Calculated properties

With r2SCAN+U, we obtain for Sr$_{4}$Fe$_{2}$Al$_{2}$O$_{11}$ in Cmmm, #65 a calculated bandgap of 1.0 eV.

With DFT-r2SCAN, we obtain for Tl$_{2}$BaO$_{4}$ in Fd$\bar{3}$m, #227 a calculated bandgap of 1.1 eV.

With r2SCAN+rVV10, we obtain for PrMgAl4 in F-43m (remark: 4f levels left out) a calculated bandgap of 0.0 eV.

With DFT-HSE06, we obtain for Cs3LaI6 in P42/m a calculated bandgap of 4.2 eV.

Calculations on vacancy-ordered double perovskite potassium hexachlorohafnate(IV) with HSEsol yield a calculated bandgap of 5.3 eV.

With DFT-HSE06, we obtain for dipotassium disilicate (K$_{2}$Si$_{2}$O$_{5}$) in I2$_{1}$3, #199 a calculated bandgap of 5.7 eV.

Calculations on Lu$_{2}$TiO$_{5}$ in C2/c, #15 with DFT-HSE06 yield a calculated bandgap of 4.7 eV.

With DFT-PBE, we obtain for orthorhombic perovskite erbium orthoaluminate (remark: 4f levels left out) a calculated bandgap of 5.8 eV.

Calculations on AgMnF₄ in P2₁/c, no. 14 with r2SCAN+rVV10 yield a calculated bandgap of 1.1 eV.

Calculations on LaHgAlTe$_{4}$ in I222, #23 with DFT-HSE06 yield a calculated bandgap of 1.1 eV.

Calculations on EuRe$_{2}$Al$_{4}$ in I4/mmm, #139 with DFT-r2SCAN yield a calculated bandgap of 0.0 eV.

Calculations on CuGaSnSe$_{4}$ in I$\bar{4}$, #82 with DFT-HSE06 yield a calculated bandgap of 1.4 eV. Experiment gives CuGaSnSe4 (tetragonal) a band gap of 1.42 eV.

With DFT-r2SCAN, we obtain for Cu3Mn3O8 in C2/m a calculated bandgap of 0.0 eV.

Calculations on LiAlS2 in Pna21 with DFT-HSE06 yield a calculated bandgap of 5.3 eV.

Calculations on Mn2OSe in I-42d with r2SCAN+rVV10 yield a calculated bandgap of 1.7 eV.

With DFT-HSE06, we obtain for ZrTaN$_{3}$ in Pnma, #62 a calculated bandgap of 0.0 eV.

Calculations on YGaSi in I$\bar{4}$m2, #119 with DFT-r2SCAN yield a calculated bandgap of 0.0 eV.

With r2SCAN+rVV10, we obtain for Na$_{2}$CdSe$_{2}$ in Cc, #9 a calculated bandgap of 1.8 eV.

With DFT-HSE06, we obtain for chalcopyrite cadmium tin diphosphide in I$\bar{4}$2d, #122 a calculated bandgap of 1.2 eV. Measurements on CdSnP2 (I-42d) find a band gap of 1.16 eV (300 K, reflectance spectra).

Calculations on ilmenite sodium metaantimonate with DFT-HSE06 yield a calculated bandgap of 4.8 eV. When NaSbO3 (R-3) is measured, the band gap is 3.6 eV (ilmenite).

With DFT-r2SCAN, we obtain for Rb$_{2}$HfTeO$_{6}$ in Fm$\bar{3}$m, #225 a calculated bandgap of 2.9 eV.

Calculations on V5F12 in P2 with r2SCAN+rVV10 yield a calculated bandgap of 0.0 eV.

With an optimally tuned hybrid, we obtain for magnesium silicofluoride (MgSiF$_{6}$) in R$\bar{3}$, #148 a calculated bandgap of 14.2 eV.

With DFT-r2SCAN, we obtain for Th2CuGa6 in Fm-3m a calculated bandgap of 0.0 eV.